Computed values

mTASK gives At1 Ba1 Na1 O6 Sr1 (F-43m, No. 216) (remark: doubtful) a m_h* (harmonic average over directions) of 1.636 m_e.
r2SCAN predicts that Ni5 Ti1 (F-43m, No. 216) has a bulk modulus K of 214 GPa.
HSE06+D3 predicts that an ultrathin sheet of As1 Cl1 Se1 (C2/m, No. 12) (2-layer stack) has a computed smallest valence-to-conduction band gap at the same k-point of 1.854 eV and a m_h* (harmonic average over directions) of 0.702 m_e.
LDA predicts that Si-site In in silicon disulfide (SiS2) (P21/c, No. 14) (1-in-12 replacement) has a computed largest gap near E_F of 2.761 eV and a computed ε(lowest unoccupied) − ε(highest occupied) of 0.000 eV.
HSE06 gives Hf1 Ir2 Sc1(100) (I4/mmm, No. 139) (t_film = 6.6 Å) a computed VBM–CBM gap of 0.00 eV.
r2SCAN gives Sn-site Zn in ordered Sr0.5Ca0.5Ni2Sn (P-6m2, No. 187) (25% Zn doping) a DOS near E_F (about ±0.4 eV) of 0.617 states/eV per atom.
HSEsol gives Br-site Se in a sheet of ordered ScOCl0.5Br0.5 (1-in-4 replacement) a computed largest gap near E_F of 2.267 eV, a computed ε(lowest unoccupied) − ε(highest occupied) of 1.387 eV, a net spin magnetisation per cell of 1 μ_B and a maximum atom-resolved spin moment of 0.657 μ_B.
r2SCAN predicts that In6 Re1 Se7 (R3, No. 146) (small pair separation) (remark: doubtful: it includes the strain energy of another functional's geometry) has a pair interaction energy E_int (negative values indicate attraction) of -2.209 eV.
PBEsol gives Hf2 Mg3 N6 Ta1 (C2/m, No. 12) a mean atomic volume of 10.8 A^3/atom.
r2SCAN+rVV10 predicts that Ir7 Mo1 (Fm-3m, No. 225) has a DOS near E_F (about ±0.4 eV) of 0.737 states/eV per atom.
r2SCAN predicts that Mo-site Ta in Hf1 Mo1 Si1 (P31m, No. 157) (1-in-9 replacement) has a DOS near E_F (about ±0.4 eV) of 0.791 states/eV per atom.
r2SCAN predicts that a neutral Rh-on-Sc antisite in Ga3 Pd2 Rh1 Sc3 (P-62m, No. 189) (supercell of 27 atoms) has a mean radial displacement of the defect's first coordination shell (positive outward) of -0.088 Å and a maximum change in position of a host atom of 0.303 Å.
MS1 gives Ge1 Pt1 Sr1(001) (P213, No. 198) (t_film = 9.9 Å) a DOS near E_F (about ±0.2 eV) of 0.485 states/eV per atom.
r2SCAN predicts that Mg-site Ta in bridgmanite (magnesium metasilicate) (Pnma, No. 62) (1-in-8 replacement) (remark: doubtful: it includes the strain energy of another functional's geometry) has a substitution energy of 8.45 eV.
HSE06 gives Au1 Ge1 Rh1 S3 Se1 (C2/m, No. 12) an energy relative to the composition-weighted average of AuRhGeS4 and AuRhGeSe4 in their Imma forms of 9.669 meV per atom.
MS-PBEl predicts that a neutral vacancy on the Sb sublattice (site 1 of 3) in Ga3 In4 Sb7 (R3, No. 146) (28 atoms per supercell, pure elements as reference) (remark: doubtful: it includes the strain energy of another functional's geometry) has an energy of formation of 2.39 eV.
PBEsol gives Ga1 Ge4 Ni2 Sc4 (C2/m, No. 12) a shortest interatomic contact of 2.342 Å.
PET-OMat-S (machine-learned potential) gives a neutral As-on-In antisite (site 3 of 4) in Al3 As1 In4 Sb6 (P1, No. 1) (28 atoms per supercell, pure elements as reference) an energy of formation of 1.15 eV.
HSE06 predicts that O-site Se in zircon gadolinium vanadate (1-in-24 replacement) has a computed largest gap near E_F of 3.114 eV, a computed ε(lowest unoccupied) − ε(highest occupied) of 3.114 eV, a net spin magnetisation per cell of 42 μ_B and a maximum atom-resolved spin moment of 6.953 μ_B.
r2SCAN gives In1 Ru4 Sc5(110) (P4/mmm, No. 123) (t_film = 9.1 Å) a DOS near E_F (about ±0.2 eV) of 0.716 states/eV per atom.
r2SCAN gives In1 Pt1 Rh1 Sc1(100) (I-4m2, No. 119) (t_film = 6.4 Å) a mean nearest-neighbor separation of 2.684 Å, a slab thickness between the outermost nuclei of 5.000 Å and a shortest interatomic contact of 2.544 Å.
SevenNet-0 (machine-learned potential) gives a neutral Zr vacancy in a sheet of Zr2TaSe6 (36-atom cell, from the pure elements) an energy of formation of 3.76 eV.
B3LYP predicts that O6 Pd1 Sr2 Te1 (C2/m, No. 12) has a computed largest gap near E_F of 3.477 eV and a computed ε(lowest unoccupied) − ε(highest occupied) of 3.477 eV.
MS0 predicts that a neutral Si-on-C antisite in C1 Ge1 Si3 (R-3m, No. 166) (supercell of 40 atoms) has a DOS near E_F (about ±0.4 eV) of 0.038 states/eV per atom.
r2SCAN+rVV10 gives the (0001) surface of Co2Pt3Ni (P-3m1) (6.4 Å film) (remark: doubtful) a DOS near E_F (about ±0.2 eV) of 0.869 states/eV per atom and a spin polarization near E_F of -66.73 %.
PBEsol gives a neutral Sc vacancy (site 1 of 2) in Y2Sc3GaN6 (C2/m) (36-atom cell, from the pure elements) (remark: doubtful: it relaxed to a cell whose proportions differ from the given one's by over 8%) an energy of formation of 8.14 eV.
PBEsol gives Cs2CuAgCrTe4 (Cm) a formation enthalpy of -0.43 eV atom⁻¹.
r2SCAN gives Al3 Mn1 Si2 Zr3(10-10) (P-62m, No. 189) (t_film = 17.0 Å) a work function of 3.63 eV.
r2SCAN gives I2 Rb1 Tl1(10-10) (R-3m, No. 166) (t_film = 5.8 Å) (remark: doubtful: a label or description may not fit the structure that was computed) a surface energy per unit area of 0.17 J/m2.
PBEsol predicts that a neutral Mg interstitial in CaMg8Al4 (C2/m) (26-atom cell, from the pure elements) has an energy of formation of 1.78 eV.
r2SCAN gives a neutral vacancy on the Co sublattice (site 3 of 3) in Co9 Hf2 Zr1 (C2/m, No. 12) (supercell of 36 atoms) a DOS near E_F (about ±0.4 eV) of 0.996 states/eV per atom, a spin polarization near E_F of -47.19 %, a net spin magnetisation per cell of 32.49 μ_B and a maximum atom-resolved spin moment of 1.868 μ_B.
r2SCAN+SOC gives Ag1 Ba1 Bi1(11-20) (P-6m2, No. 187) (t_film = 12.2 Å) a valence band maximum below the vacuum level of 3.27 eV.